crystal	space group	theory	result
Rb$_{2}$CaZn$_{3}$F$_{12}$	#166	r2SCAN	unsigned quadrupole coupling constant (QCC) of Ca 4.70 MHz; highest-frequency Ca NQR line 1.01 MHz; EFG tensor eigenvalue V$_{zz}$ for Zn 1.08 ×10²¹ V/m²; EFG asymmetry parameter η at the Zn site 0.96; unsigned quadrupole coupling constant (QCC) of Zn 3.20 MHz; highest-frequency Zn NQR line 0.851 MHz
C$_{5}$H$_{11}$NO	#14	r²SCAN+rVV10	unsigned quadrupole coupling constant (QCC) of N 2.89 MHz; highest-frequency N NQR line 2.42 MHz
NbSBr$_{3}$	#15	r²SCAN+rVV10	unsigned quadrupole coupling constant (QCC) of S 30.6 MHz; highest-frequency S NQR line 15.3 MHz
Mg$_{2}$AuZn	#123	r2SCAN	unsigned quadrupole coupling constant (QCC) of Zn 0.432 MHz; highest-frequency Zn NQR line 0.129 MHz
RbInHfF$_{6}$	#163	r2SCAN	unsigned quadrupole coupling constant (QCC) of In 65.2 MHz; highest-frequency In NQR line 10.9 MHz; EFG tensor eigenvalue V$_{zz}$ for Hf 6.36 ×10²¹ V/m²; EFG asymmetry parameter η at the Hf site 0.00; unsigned quadrupole coupling constant (QCC) of Hf 518 MHz; highest-frequency Hf NQR line 111 MHz
NiGaAl	#62	r2SCAN	unsigned quadrupole coupling constant (QCC) of Ga 37.5 MHz; highest-frequency Ga NQR line 21.3 MHz; EFG tensor eigenvalue V$_{zz}$ for Al 3.40 ×10²¹ V/m²; EFG asymmetry parameter η at the Al site 0.82; unsigned quadrupole coupling constant (QCC) of Al 12.1 MHz; highest-frequency Al NQR line 3.29 MHz
CsCuMn$_{2}$Cl$_{8}$	#147	r²SCAN+U+rVV10	unsigned quadrupole coupling constant (QCC) of Cu 2.33 MHz; highest-frequency Cu NQR line 1.16 MHz; EFG tensor eigenvalue V$_{zz}$ for Mn -1.31 ×10²¹ V/m²; EFG asymmetry parameter η at the Mn site 0.00; unsigned quadrupole coupling constant (QCC) of Mn 10.4 MHz; highest-frequency Mn NQR line 3.13 MHz
Li$_{4}$CrSbPo$_{2}$O$_{12}$	#1	r2SCAN	unsigned quadrupole coupling constant (QCC) of Sb 118 MHz; highest-frequency Sb NQR line 35.4 MHz
C$_{16}$H$_{15}$BrCl$_{3}$NO$_{2}$	#2	r²SCAN+rVV10	unsigned quadrupole coupling constant (QCC) of Br 540 MHz; highest-frequency Br NQR line 270 MHz
LiCoSe$_{2}$	#164	r2SCAN	unsigned quadrupole coupling constant (QCC) of Co 18.3 MHz; highest-frequency Co NQR line 3.93 MHz; EFG tensor eigenvalue V$_{zz}$ for Se -5.20 ×10²¹ V/m²; EFG asymmetry parameter η at the Se site 0.00
SrLaIn$_{6}$	#25	r2SCAN	unsigned quadrupole coupling constant (QCC) of La 8.66 MHz; highest-frequency La NQR line 1.86 MHz
Ca$_{2}$ZnWN$_{4}$	#31	r2SCAN	unsigned quadrupole coupling constant (QCC) of Zn 5.68 MHz; highest-frequency Zn NQR line 1.61 MHz; EFG tensor eigenvalue V$_{zz}$ for W 18.3 ×10²¹ V/m²; EFG asymmetry parameter η at the W site 0.61
LaCo2Zn	R-3m	r2SCAN	unsigned quadrupole coupling constant (QCC) of Co 54.9 MHz; highest-frequency Co NQR line 11.8 MHz; EFG tensor eigenvalue V$_{zz}$ for Zn 9.58 ×10²¹ V/m²; EFG asymmetry parameter η at the Zn site 0.00; unsigned quadrupole coupling constant (QCC) of Zn 28.3 MHz; highest-frequency Zn NQR line 8.48 MHz
Ba2Cu2In	Cmmm	r2SCAN	unsigned quadrupole coupling constant (QCC) of Cu 29.0 MHz; highest-frequency Cu NQR line 14.5 MHz; EFG tensor eigenvalue V$_{zz}$ for In -3.82 ×10²¹ V/m²; EFG asymmetry parameter η at the In site 0.63; unsigned quadrupole coupling constant (QCC) of In 71.3 MHz; highest-frequency In NQR line 11.5 MHz
NaSbTeS	#160	r²SCAN+rVV10	unsigned quadrupole coupling constant (QCC) of S 3.49 MHz; highest-frequency S NQR line 1.74 MHz
RbPdH$_{3}$	#194	r2SCAN	unsigned quadrupole coupling constant (QCC) of Pd 143 MHz; highest-frequency Pd NQR line 42.9 MHz; EFG tensor eigenvalue V$_{zz}$ for H -0.40 ×10²¹ V/m²; EFG asymmetry parameter η at the H site 0.36; unsigned quadrupole coupling constant (QCC) of H 0.028 MHz; highest-frequency H NQR line 0.023 MHz
GdO(IO3)	Pca21	r²SCAN+rVV10	unsigned quadrupole coupling constant (QCC) of I 948 MHz; highest-frequency I NQR line 283 MHz
RbMnSn$_{2}$I$_{8}$	#2	r²SCAN+U+rVV10	unsigned quadrupole coupling constant (QCC) of Mn 23.3 MHz; highest-frequency Mn NQR line 6.35 MHz
Lu$_{4}$CoB$_{13}$	#128	r2SCAN	unsigned quadrupole coupling constant (QCC) of Co 86.5 MHz; highest-frequency Co NQR line 18.5 MHz
MgCl2·2H2O	C2/m	r²SCAN+rVV10	unsigned quadrupole coupling constant (QCC) of O 9.59 MHz; highest-frequency O NQR line 2.68 MHz; EFG tensor eigenvalue V$_{zz}$ for H 3.78 ×10²¹ V/m²; EFG asymmetry parameter η at the H site 0.14; unsigned quadrupole coupling constant (QCC) of H 0.261 MHz; highest-frequency H NQR line 0.205 MHz
CaZrSb$_{2}$	#160	r²SCAN+rVV10	unsigned quadrupole coupling constant (QCC) of Zr 14.0 MHz; highest-frequency Zr NQR line 4.20 MHz
CuZnRhO$_{4}$	#74	r²SCAN+U	unsigned quadrupole coupling constant (QCC) of Zn 1.54 MHz; highest-frequency Zn NQR line 0.436 MHz; EFG tensor eigenvalue V$_{zz}$ for Rh 8.16 ×10²¹ V/m²; EFG asymmetry parameter η at the Rh site 0.93
CaGd$_{2}$S$_{2}$F$_{4}$	#139	r2SCAN	unsigned quadrupole coupling constant (QCC) of Gd 120 MHz; highest-frequency Gd NQR line 59.8 MHz; EFG tensor eigenvalue V$_{zz}$ for S -2.69 ×10²¹ V/m²; EFG asymmetry parameter η at the S site 0.00; unsigned quadrupole coupling constant (QCC) of S 4.52 MHz; highest-frequency S NQR line 2.26 MHz
In$_{2}$TiTa$_{2}$Se$_{6}$	#12	r²SCAN+rVV10	unsigned quadrupole coupling constant (QCC) of Ti 11.0 MHz; highest-frequency Ti NQR line 2.16 MHz; EFG tensor eigenvalue V$_{zz}$ for Ta 9.48 ×10²¹ V/m²; EFG asymmetry parameter η at the Ta site 0.62; unsigned quadrupole coupling constant (QCC) of Ta 726 MHz; highest-frequency Ta NQR line 149 MHz
MnPd$_{9}$Al$_{2}$	#123	r2SCAN	unsigned quadrupole coupling constant (QCC) of Al 0.418 MHz; highest-frequency Al NQR line 0.125 MHz
InSbO$_{3}$	#148	r²SCAN+rVV10	unsigned quadrupole coupling constant (QCC) of Sb 421 MHz; highest-frequency Sb NQR line 126 MHz; EFG tensor eigenvalue V$_{zz}$ for O 8.69 ×10²¹ V/m²; EFG asymmetry parameter η at the O site 0.92; unsigned quadrupole coupling constant (QCC) of O 5.38 MHz; highest-frequency O NQR line 1.44 MHz
KSrMnI$_{5}$	#15	r²SCAN+U+rVV10	unsigned quadrupole coupling constant (QCC) of Sr 31.7 MHz; highest-frequency Sr NQR line 5.24 MHz; EFG tensor eigenvalue V$_{zz}$ for Mn -1.04 ×10²¹ V/m²; EFG asymmetry parameter η at the Mn site 0.58; unsigned quadrupole coupling constant (QCC) of Mn 8.26 MHz; highest-frequency Mn NQR line 2.34 MHz
NbBaF6	R-3m	r2SCAN	unsigned quadrupole coupling constant (QCC) of Nb 105 MHz; highest-frequency Nb NQR line 17.6 MHz; EFG tensor eigenvalue V$_{zz}$ for F 5.50 ×10²¹ V/m²; EFG asymmetry parameter η at the F site 0.49
Ca$_{2}$Ni$_{3}$CuSn$_{4}$	#115	r2SCAN	unsigned quadrupole coupling constant (QCC) of Cu 6.07 MHz; highest-frequency Cu NQR line 3.04 MHz
Sr$_{5}$GaGe$_{2}$	#140	r2SCAN	unsigned quadrupole coupling constant (QCC) of Ge 48.7 MHz; highest-frequency Ge NQR line 7.95 MHz
LuHS	#187	r2SCAN	unsigned quadrupole coupling constant (QCC) of H 0.042 MHz; highest-frequency H NQR line 0.032 MHz; EFG tensor eigenvalue V$_{zz}$ for S 1.93 ×10²¹ V/m²; EFG asymmetry parameter η at the S site 0.00; unsigned quadrupole coupling constant (QCC) of S 3.23 MHz; highest-frequency S NQR line 1.62 MHz
BaZrSe3	Pnma	r²SCAN+rVV10	unsigned quadrupole coupling constant (QCC) of Zr 16.2 MHz; highest-frequency Zr NQR line 4.67 MHz